Computed values

Q: What does PBEsol give for hexagonal NiAl3 in P-6m2?
A: The bulk modulus is 105 GPa.